First-principles data

[HSE06] Ba3CrN4 [Pnma]: calculated VBM–CBM gap = 2.65 eV
[r2SCAN+rVV10] Ca5SnCl12 [C2/m]: formation energy relative to the convex hull = 39 meV atom⁻¹, cohesive energy per atom = 4.19 eV atom⁻¹, ρ_calc = 2.48 g/cm3, heat of formation with spin-orbit effects included = -2.502 eV atom⁻¹
[r2SCAN+rVV10] (SeBr3)(IBr2) [P-1]: EFG Vzz (Se) = -23.7 ×10²¹ V/m², EFG asymmetry parameter η at the Se site = 0.32
[r2SCAN+rVV10] Rb2NaAgCl5 [Cmc21]: nearest-neighbour Ag–Cl distance = 2.47 angstrom, nearest-neighbour Na–Cl distance = 2.71 angstrom, nearest-neighbour Rb–Cl distance = 3.10 angstrom
[r2SCAN+rVV10] C16H12N3O4Re [P-1]: average Bader charge of N = -1.33 e, average Bader charge of H = 0.09 e, average Bader charge of Re = 1.59 e, average Bader charge of C = 0.39 e, average Bader charge of O = -1.23 e
[r2SCAN] Mg2Cu4Al3 [Cmce]: real part of the dielectric constant at a wavelength of 633 nm = -11, imaginary part of the dielectric constant at a wavelength of 633 nm = 13
[r2SCAN] La3OS3 [Pnma]: average Bader charge of La = 1.83 e, average Bader charge of O = -1.36 e, average Bader charge of S = -1.38 e
[r2SCAN+rVV10] Sr2CaMgSe4 [P2/m]: formation energy relative to the convex hull = 49 meV atom⁻¹, cohesive energy per atom = 4.44 eV atom⁻¹, ρ_calc = 4.33 g/cm3
[r2SCAN] BaCaZnIn [F-43m]: σ_abs/V for a small spherical nanoparticle in water at λ = 400–700 nm = 29 μm²/μm³, σ_abs/V for a small spherical nanoparticle in water at λ = 700–1350 nm = 7.2 μm²/μm³
[r2SCAN] Ag5AsSe6 [C2/m]: real part of the dielectric constant at a wavelength of 633 nm = 0.59, imaginary part of the dielectric constant at a wavelength of 633 nm = 4.5
[r2SCAN+rVV10] Fr3Ca2I2Br5 [I4/mmm]: volume = 41.0 Å^3/atom
[r2SCAN] TiNb2AuN [P4/mmm]: mean Bader basin volume V_Bader of Ti = 10.3 Å^3, mean Bader basin volume V_Bader of Nb = 14.5 Å^3, mean Bader basin volume V_Bader of Au = 24.9 Å^3, mean Bader basin volume V_Bader of N = 10.1 Å^3